{"compound": "Rh2CsSe2", "space_group": "I4/mmm, #139", "method": "DFT (PBE)", "E_form [eV atom⁻¹]": -0.48}
{"compound": "Al3SiCN3", "space_group": "P3m1, #156", "method": "r2SCAN meta-GGA", "E_form [eV atom⁻¹]": -1.28}
{"compound": "Ru3NaCsAs3", "space_group": "P4mm, #99", "method": "DFT (PBEsol)", "E_form [eV atom⁻¹]": -0.35}
{"compound": "CeCs2B6O12", "space_group": "R-3, #148", "method": "r²SCAN+rVV10", "E_form [eV atom⁻¹]": -2.75}
{"compound": "WNaCsO4", "space_group": "I-4, #82", "method": "r2SCAN meta-GGA", "E_form [eV atom⁻¹]": -2.33}
{"compound": "Mg3Li2S4", "space_group": "R-3m, #166", "method": "r2SCAN meta-GGA", "E_form [eV atom⁻¹]": -1.60}
{"compound": "ThN2H2", "space_group": "P21/m, #11", "method": "r²SCAN+rVV10", "E_form [eV atom⁻¹]": -1.09}
{"compound": "zirconium nitride fluoride (ZrNF)", "space_group": "Pmmn, #59", "method": "r2SCAN meta-GGA", "E_form [eV atom⁻¹]": -2.76}
{"compound": "CuNaTe", "space_group": "P63/mmc, #194", "method": "r²SCAN+rVV10", "E_form [eV atom⁻¹]": -0.57}
{"compound": "Pd5Ca", "space_group": "Cmmm, #65", "method": "r2SCAN meta-GGA", "E_form [eV atom⁻¹]": -0.33}
{"compound": "SrRbCl3", "space_group": "Pm-3m, #221", "method": "r2SCAN meta-GGA", "E_form [eV atom⁻¹]": -2.55}
{"compound": "Cu3Rb3As2", "space_group": "I-43m, #217", "method": "r²SCAN+rVV10", "E_form [eV atom⁻¹]": -0.17}